Formula, Symmetry, System, Functional, Remark, Result, measured
KO₃Br, R3m, -, PBEsol+D3, doubtful: it relaxed to a cell whose proportions differ from the given one's by over 8%, computed minimum vertical band gap 2.907 eV, -
ordered Ge₀.₅Sn₂.₅N₄, Pm, -, GGA-PBE, -, density 5.686 g/cm^3; mean NN distance 1.998 angstrom; lattice parameter a 8.701 angstrom; unit-cell edge length b 3.409 angstrom; lattice parameter c 8.801 angstrom; conventional unit-cell parameter β 119.5 °, -
ordered Sn₀.₂₅Si₀.₇₅O₂, R3m, -, LDA, -, reciprocal of the direction-averaged inverse hole effective mass 2.132 m_0, -
HfZrS3Se, P3m1, +2.4% biaxial strain in the (0001) plane, MACE-MPA-0+D3(BJ) (machine-learned potential), without LO-TO splitting, highest phonon wavenumber at q = 0 (without LO–TO splitting) 308 cm^-1, -
wurtzite BeO, P63mc, "+3.6% biaxial strain in the (0001) plane, other dimensions held", GGA-PBE, without LO-TO splitting, highest phonon wavenumber at q = 0 (without LO–TO splitting) 815 cm^-1, "unstrained BeO (bromellite, P63mc): highest zone-centre phonon = 1097 cm⁻¹ (Raman)"
Pb₃ZrTi₂O₉, Cmmm, pressurized to 1.5 GPa, LDA+U, -, computed bandgap 2.42 eV, -
CaPbTi₂O₆, P4/mmm, -, RPBE, -, computed minimum vertical band gap 1.975 eV, -
SnC₂O₆, C222, -, GGA-PBE, -, average electron effective mass 0.70 m_0, -